With r2SCAN+rVV10, we obtain for a surface N atom (bonded to H and Si, and to Ti of the adsorbate; donating an H bond to N; 0.1 Å above the adsorbate-free surface's top heavy atom) beside the adsorbed product of the step N-H* + Ti(OiPr)4 → N-Ti(OiPr)3* + iPrOH on (0001) surface of β-Si3N4 with NH2 and NH coverages of 6.0 and 6.0 nm⁻² (surface coverage 0.67 nm⁻²) (remark: the product may have lower forms) a bond length N-H of 1.03 Å, a bond length N-Si of 1.73 Å, a bond length N-Ti (to the adsorbate) of 1.89 Å and a hydrogen-bond length from H to its acceptor (donated to N) of 2.05 Å.